Calculated properties

r2SCAN run on Mg-Al compound Mg15Al (#187) finished: formation energy = 0.0 eV per atom
r2SCAN run on Sc3Mo2Si3 (P63/mcm) finished: formation energy = -0.7 eV per atom
r²SCAN+rVV10 run on NaSmCoWO6 (#4) finished: formation energy = -2.6 eV per atom
HSE06+D3 run on SrAg2SnSe4 (I222) finished: formation energy = -0.8 eV per atom
r2SCAN run on ScZr4N5 (Immm) finished: formation energy = -2.0 eV per atom
HSEsol run on AgCd8In15Br32 (Cm) finished: formation energy = -0.8 eV per atom
r²SCAN+rVV10 run on rock-salt LaSb (#225), spin-restricted finished: formation energy = -1.5 eV per atom [experimental value: LaSb (NaCl type, Fm-3m): formation enthalpy = -70.8 kcal/mol]
PBEsol run on V-Pt compound V2Pt3 (#139) finished: formation energy = -0.6 eV per atom
r²SCAN+rVV10 run on CaCd2P2 (calcium cadmium phosphide) (#164) finished: formation energy = -0.7 eV per atom
PBEsol run on W2Si (tungsten silicide) (#70) finished: formation energy = -0.2 eV per atom
r2SCAN run on ordered Zr0.5Ti0.5Ni (#38) finished: formation energy = -0.4 eV per atom
r2SCAN run on Tm-Ru-Cd compound Tm2RuCd2 (#139) finished: formation energy = -0.4 eV per atom